Computed values

When AgSnBi (I4mm) is calculated with r2SCAN+D3(BJ)-ATM (remark: doubtful), the average band velocity magnitude at EF is 8.578 10⁵ m/s. We ran DFT (LDA) on tetragonal Hf₂ZnIn (P4/mmm) (remark: doubtful) and found that its average band velocity magnitude at EF is 3.079 10⁵ m/s. When Mo3Cr (P4/mmm) is calculated with DFT (LDA), the average band velocity magnitude at EF is 4.102 10⁵ m/s. When orthorhombic Ba₂PtSi (Amm2) is calculated with optB86b-vdW (remark: doubtful), the average band velocity magnitude at EF is 3.133 10⁵ m/s.